ωB97M-V without VV10//ωB97X-D3(BJ) gives gaseous AsCl2(NCO) (name: dichloro(isocyanato)arsine) a permanent dipole moment (PDM) of 2.04 D.